First-principles data

1. ZnCu2Mg6 (No. 71): r2SCAN σ_abs/V for a small spherical nanoparticle in water at λ = 400–700 nm 8.2 μm²/μm³, σ_abs/V for a small spherical nanoparticle in water at λ = 700–1350 nm 1.7 μm²/μm³
2. PmRbSe2 (No. 166): r2SCAN+rVV10 basal-plane hole effective mass 0.53 m_0, c-axis hole mass mh,c 3.1 m_0
3. NpTl2Br6 (No. 162): r2SCAN+rVV10 ρ_calc 5.37 g/cm³
4. bismuth nickel oxide (BiNiO3) (No. 148): r2SCAN+U shortest Ni–O distance 2.09 Å, shortest Bi–O distance 2.20 Å
5. Pb2Rb2Se2S (No. 12): r2SCAN+rVV10 shifted to the HSE06 gap long-wavelength limit of the optical refractive index n∞ 2.49, high-frequency dielectric constant 6.22, refractive index at 589 nm 3.00, long-wavelength refractive-index anisotropy 0.458, birefringence at 589 nm 1.103, photon energy hν at the 1 per micron onset of direct absorption 1.99 eV
6. RuW3 (No. 223): r2SCAN bulk modulus K 320 GPa
7. Y3SiSe2 (Immm): r2SCAN reflectivity at 450 nm 31 %, reflectivity at 550 nm 31 %, reflectivity at 633 nm 31 %, reflectivity at 650 nm 31 %
8. Sr3Ga2Sb4 (C2/c): r2SCAN+rVV10 mean net atomic charge of Sr from Bader analysis 1.42 e, mean net atomic charge of Ga from Bader analysis 0.33 e, mean net atomic charge of Sb from Bader analysis -1.23 e
9. Al3Ni4Zr (No. 166): r2SCAN CIELAB lightness L* 77, CIELAB red-green coordinate a* -3, b* coordinate in CIELAB colour space 8, C*ab 9
10. In2RuY (No. 63): r2SCAN average Bader volume per Y atom 16.6 Å^3, average Bader volume per Ru atom 23.6 Å^3, average Bader volume per In atom 23.4 Å^3
11. In3Cu2PdLa3 (No. 189): r2SCAN average Bader volume per La atom 23.7 Å^3, average Bader volume per Pd atom 22.9 Å^3, average Bader volume per Cu atom 22.3 Å^3, average Bader volume per In atom 25.4 Å^3
12. CoNi2AgF8 (No. 65): HSE06 maximum absolute site-projected moment within Co spheres 2.70 Bohr magnetons, maximum absolute site-projected moment within Ni spheres 1.74 Bohr magnetons, maximum absolute site-projected moment within Ag spheres 0.58 Bohr magnetons